Simulation summary

Task: estimate the HISS + transition-state theory with a kT/h prefactor result for a regular O atom near the interface of SiO2 on 4H-SiC(1-100) (1.3 Å into the amorphous SiO2 from interface 2, total charge +1, reaction: H in a bond of the channel → H on the interface's O) (remark: one path at one site in one model; the bonds that change differ from those named; not checked against measurements).
Answer: log10(k_f/s⁻¹) with zero-point energy correction at 125 °C 1.0, log10(k_f/s⁻¹) with zero-point energy correction at 400 °C 6.1, log10 of the ZPE-corrected reverse rate constant in s⁻¹ at 125 °C -9.2 and log10 of the ZPE-corrected reverse rate constant in s⁻¹ at 400 °C 0.1

Q: What does RPBE + transition-state theory with a kT/h prefactor give for a silicon dangling bond backed by two Si and one Ge near the interface of SiO₂ on Si₀.₅Ge₀.₅(001) biaxially strained to Si (0.8 Å into the Si0.5Ge0.5 from interface 2, total charge 0, reaction: Si-H + NH3 → Si-NH2 + H2) (remark: one path at one site in one model; may include a change elsewhere in the stack; not checked against measurements)?
A: The log10(k_f/s⁻¹) with zero-point energy correction at 125 °C is 3.1, the log10(k_f/s⁻¹) with zero-point energy correction at 400 °C is 7.3, the log10 of the ZPE-corrected reverse rate constant in s⁻¹ at 125 °C is 0.9 and the log10 of the ZPE-corrected reverse rate constant in s⁻¹ at 400 °C is 6.1.